{"compound": "LuLiK₂As₂", "space_group": "Ibam", "method": "r2SCAN+rVV10 shifted to the HSE06 gap", "long-wavelength index of refraction": 2.42, "clamped-ion dielectric permittivity ε(∞)": 5.88, "refractive index at 589 nm": 2.73, "long-wavelength birefringence": 0.177, "589 nm birefringence": 0.283, "direct absorption onset at α = 1 μm⁻¹ [eV]": 2.66}